* Sr2ScTaO6 (P4/mmm): SevenNet-0 (machine-learned potential) atomic volume 13.7 Å3/atom
* MnFeCo₁₆ (C2/m): HISS net magnetic moment μ 2.05 Bohr magnetons per atom
* Ti2NbVSi4 (Pmmm), -4.5% biaxial strain in the (010) plane, other dimensions held: PBEsol D(E) averaged from about 0.2 eV below to about 0.2 eV above EF 0.468 states/eV per atom, E(ε) − E(0) 91.44 meV atom⁻¹, mean biaxial stress (tension positive) -25.70 GPa
* Zn₂In₂As₂SeS (Pm), +3.38% shear strain between [100] and [010]: HSE06 calculated lowest direct band-gap energy E_dir 0.916 eV, median optical transition energy E_med 5.192 eV
* MnCo₂Ga₃ (P4/mmm): r2SCAN aggregate shear-wave velocity VS 2.841 km/s, Debye temperature (elastic) 409.1 K
* RbLaAs (Imm2): PBEsol atomic volume 32.1 Å3/atom
* ScPdGa (P6₃/mmc): SevenNet-l3i5 (machine-learned potential) atomic volume 17.5 Å3/atom
* CaIn₂BaCl₆ (R3): LDA (remark: doubtful: it includes the strain energy of another functional's geometry) formation energy from the elements -1.87 eV atom⁻¹